Computed values

amorphous SiO₂ film surface with an areal OH density of 4.1/nm², PH3 adsorbed, 1.45 nm² cell, gas at 10 Pa by transition-state theory on ωB97M-V//r2SCAN+rVV10 (remark: not checked against measurements; one patch of a glass that a learned potential made; the slab has a lower form) → log10 θ_eq of the intact molecule at 250 °C, neglecting reactions -6.9
clean Ru(0001) surface, MoCl5 adsorbed on a full inhibitor layer of bis(dimethylamino)dimethylsilane (bound by SiMe2(NMe2)2 → SiC6H17N2* + ½ H2; 1.9 per nm²), less one molecule per cell,, 1.57 nm² cell, gas at 10 Pa by transition-state theory on rev-vdW-DF2//r2SCAN+rVV10 (remark: not checked against measurements; with estimated vibrations) → log10 θ_eq of the intact molecule at 400 °C, neglecting reactions 0.0
amorphous Si3N4 with 4.3 NH2 and 4.3 NH per nm², tetrakis(ethylmethylamido)hafnium adsorbed on a full inhibitor layer of acetylacetone (enol) (bound by Hacac + NH2* → C5H7O2* + NH3; 3.4 per nm²), less one molecule per cell,, 1.16 nm² cell, gas at 10 Pa by transition-state theory on r2SCAN+rVV10 (remark: not checked against measurements; crowded by its periodic images; one patch of a glass that a learned potential made; the slab has a lower form; with estimated vibrations) → log10 θ_eq of the intact molecule at 250 °C, neglecting reactions -7.0
bare W(110), (cyclopentadienyl)tris(dimethylamido)hafnium adsorbed on a full inhibitor layer of octylphosphonic acid (bound by OctPO3H2 → PC8H18O3* + ½ H2; 5.4 per nm²), less one molecule per cell,, 1.48 nm² cell, gas at 10 Pa by transition-state theory on r2SCAN+rVV10 (remark: not checked against measurements; the reference layer relaxed to a lower form; with estimated vibrations) → log10 θ_eq of the intact molecule at 250 °C, neglecting reactions -9.6